Computed values

wurtzite-type AlN with zinc substituted on 8.33% and silicon on 8.33% of the cation sites, (0001) film, -1% epitaxial strain, one Al₄₀Zn₄Si₄N₄₈ SQS supercell, single-domain state by DFT-LDA (remark: not checked against measurements) => stress-form piezoelectric constant (e33) 1.36 C/m2, stress-form piezoelectric constant (e31) -0.70 C/m2, stress-form piezoelectric constant (e15) -0.43 C/m2, e31,eff of a substrate-clamped thin film -1.10 C/m2
one Co atom on free-standing graphene with a V1 defect (single C vacancy) by rev-vdW-DF2 on r²SCAN+rVV10 geometries (remark: the same calculation in r2SCAN+rVV10 missed its lab check) => maximum binding energy over all sites, relative to the free atom (positive = bound) 7.58 eV, ETS (through-sheet penetration, free atom = 0) -4.93 eV, ΔE at the most stable site, relative to an adatom on the defect-free sheet -6.80 eV, energy difference between the penetration transition state and an adatom on the pristine sheet, positive if the transition state is higher -4.15 eV
polar o-phase of Hf₀.₅Zr₀.₅O₂ (Pca2₁), (011) film, biaxial strain ε = +2%, one quasi-random cation arrangement in a Hf₁₆Zr₁₆O₆₄ cell by r²SCAN+rVV10 => volume per cation site 34.32 Å³, mean anion polar displacement (fluorite reference) 0.269 Å, in-plane film stress, averaged over the two in-plane directions (tensile > 0) 7.0 GPa
Au (space group Fm3̄m), (111) ESF by r2SCAN meta-GGA (remark: rough) => normal displacement across the fault (positive for expansion) 0.04 Å
SiO2 (space group P3121), α-quartz structure, in biaxial tension in (11-20), equal strains in the plane, free along its normal by r2SCAN meta-GGA => separation of the silicon–oxygen neighbours most extended by the load when biaxially strained by 6% 1.626 Å, separation of the silicon–oxygen neighbours most extended by the load when biaxially strained by 6.5% 1.629 Å, separation of the silicon–oxygen neighbours most extended by the load when biaxially strained by 7% 1.633 Å, separation of the silicon–oxygen neighbours most extended by the load when biaxially strained by 8% 1.639 Å, separation of the silicon–oxygen neighbours most extended by the load when biaxially strained by 10% 1.654 Å, separation of the silicon–oxygen neighbours most extended by the load when biaxially strained by 12% 1.670 Å
180° domain wall on the (112̄0) plane in wurtzite Al₀.₈₇₅Sc₀.₁₂₅N, (11-20) armchair IDB, one 240-site random-alloy cell by r²SCAN+rVV10 => average bond length of Al in the domain interior 1.898 Å, average bond length of Sc in the domain interior 2.056 Å, mean bond length of Al at the wall 1.892 Å, mean bond length of Sc at the wall 2.053 Å
bare Cu(111), (cyclopentadienyl)tris(dimethylamido)hafnium adsorbed on a full inhibitor layer of iodoethane (bound by EtI → C2H5* + I*; 2.7 per nm²), 1.48 nm² cell by r²SCAN+rVV10 => shortest distance from the molecule's Hf to an inhibitor's I 4.29 Å, height of the precursor's Hf relative to the undisturbed layer's topmost non-H atom 3.8 Å, net charge of the adsorbed molecule by Bader charge analysis -0.02 e
gas-phase oxygen transfer RhCp + N2O → RhOCp + N2 by CCSD(T)//ωB97X-D3(BJ) (remark: the same calculation in ωB97M-V missed its lab check on transition metals' reaction enthalpies) => heat of reaction ΔH at 298 K -325.2 kJ mol⁻¹
Re (space group P6₃/mmc), Ge substituting for Re at the I2 intrinsic stacking fault on (0001) by PBEsol on r²SCAN geometries (remark: not checked against measurements; the reference site may not be converged) => segregation energy at the site closest to the fault plane (negative = bound) 0.228 eV, segregation energy at the lowest-energy site near the fault (negative = bound) -0.006 eV
cyclo[CCH₂CH₂CCHCH₂CH₂CH]* + * → cyclo[CCCH₂CH₂CCHCH₂CH₂]* + H* over Ir(211) by r²SCAN+rVV10//rev-vdW-DF2 (remark: the same calculation in rev-vdW-DF2 missed its lab check; the top lies below the separated reactants or products) => activation energy from the adsorbed reactant -0.09 eV
Mo(110)-(2×1)-O (θ = 1/2, 3-fold hollow sites), O atom (bonded to C, and to 2 Mo of the surface) of intact adsorbed butanal, surface coverage 0.89 nm⁻² by PBEsol ΔSCF on r²SCAN+rVV10 geometries (remark: its lab check passed, but had no case like this) => O 1s core-level binding energy (CLBE, Fermi-level reference, aligned to one measured peak) 531.38 eV
Co single atom on pristine 1H-phase WSe₂ monolayer, free-standing by RPBE on r²SCAN+rVV10 geometries (remark: not checked against measurements) => energy barrier for passing through the monolayer from the landing site 0.94 eV
gas-phase ion-pair formation e⁻ + GaMe2Cl → GaMe2⁺ + Cl⁻ + e⁻ by B2GP-PLYP-D3(BJ)//ωB97X-D3(BJ) (remark: not checked against measurements) => thermochemical reaction threshold ΔE(0 K) 7.07 eV
a Si dangling bond (backed by two Si and one O) near the interface of SiO2 on Si(001) (model 3), 0.7 Å into the Si from interface 2, total charge 0, reaction: Si• + H2O → Si-OH + H by r2SCAN meta-GGA (remark: one path at one site in one model; the released atom ends up bonded, not free; an end point may not be fully relaxed; only H's modes are counted, with one too many at the saddle; not checked against measurements) => zero-point energy correction to the forward activation energy, with hydrogen -0.012 eV, zero-point energy of the transition state minus that of the reactant state, with deuterium -0.008 eV, change in reverse barrier height due to zero-point energy, H case 0.115 eV, ΔE_ZPE,rev (D) 0.082 eV, zero-point energy correction to the reaction energy, with hydrogen -0.127 eV, reaction ZPE change, products minus reactants, with D -0.090 eV
two-atom system of uncharged Re and Bi in free space, lowest-energy electronic state found by scalar-relativistic r²SCAN => ε_HOMO(R = 1 Å) -5.23 eV, ε_HOMO(R = 1.1 Å) -5.32 eV, ε_HOMO(R = 1.2 Å) -5.26 eV, ε_HOMO(R = 1.3 Å) -5.14 eV, ε_HOMO(R = 1.4 Å) -4.81 eV, ε_HOMO(R = 1.5 Å) -4.55 eV
gaseous C2H5I, name: iodoethane by binary-encounter-Bethe (BEB) theory on Hartree-Fock orbitals with an ωB97M-V threshold (remark: not checked against measurements) => Maxwellian-averaged ionization rate coefficient at an electron temperature of 2 eV 6.3e-16 m³/s, Maxwellian-averaged ionization rate coefficient at an electron temperature of 3 eV 4.1e-15 m³/s, Maxwellian-averaged ionization rate coefficient at an electron temperature of 5 eV 2.2e-14 m³/s, Maxwellian-averaged ionization rate coefficient at an electron temperature of 10 eV 9.4e-14 m³/s
breakup of the free negative ion WO₂F⁻ into WO₂ and F⁻ fragments by ωB97M-V//ωB97X-D3(BJ) (remark: not checked against measurements; spin-contaminated) => dissociation energy (T = 0 K) 5.51 eV
gas-phase dissociation WF5(OSiMe3)⁻ → WF4(OSiMe3) + F⁻ by ωB97M-V//ωB97X-D3(BJ) (remark: not checked against measurements) => dissociation energy (T = 0 K) 4.16 eV
gas-phase reaction SiH3(nPr) → SiH4 + propene by PBE0-D3(BJ) (remark: not checked against measurements) => heat of reaction at 298 K (ΔH, negative if exothermic) 123.8 kJ mol⁻¹, entropy change of the reaction at 298 K and 1 bar 141 J/(mol K)
interstitial S inside the layer in free-standing monolayer 1T-PtS2 by HSE06 hybrid DFT (remark: depends on the cell's size; the same atoms are lower as another defect; not checked against measurements) => binding energy of the free neutral atom to the sheet (positive if bound) -1.15 eV
4H phase of PbHfO₃, unstressed by DFT (PBEsol) (remark: not checked against measurements; the 4H hexagonal cell's phonons weren't tested) => energy above the perovskite phase 403.4 meV per formula unit
Mg₂Ir₅ZnB₂ (space group P4/mbm), relaxed using the r2SCAN functional by r²SCAN + Boltzmann transport with a constant mean free path (remark: this method missed its lab check; a component's sign depends on the scattering that is assumed; so anisotropic that a polycrystal's value can lie far from the mean) => ordinary RH (B ∥ a, B → 0, 295 K) 2.38 ×10⁻¹⁰ m³/C, normal Hall coefficient at 295 K in a weak magnetic field parallel to c (negative for n-type conduction) -1.61 ×10⁻¹⁰ m³/C, directionally averaged low-field Hall coefficient R0 at T = 295 K 1.05 ×10⁻¹⁰ m³/C
underdense amorphous InGaZnO₄ of density 5.24 g/cm³, O atom (bonded to 2 Ga and 1 Zn; 3.33 Å from the defect) at interstitial H (charge +1; as a hydroxyl; nearest metals Ga at 2.4 Å, Zn at 2.7 Å, Zn at 2.9 Å, Zn at 2.9 Å and Ga at 3.1 Å) by HSE06 on r²SCAN geometries (remark: such values missed their lab check; a learned potential made the glass) => oxygen-17 quadrupolar coupling C_Q -4.04 MHz
single Sb atom on unsupported 1H-phase WS₂ monolayer with one W atom removed by r²SCAN+rVV10 (remark: not checked against measurements; a trap on the path costs more to leave; assumes that the spin changes freely; leaving the opening costs more) => energy barrier for passing through the monolayer from the landing site 1.50 eV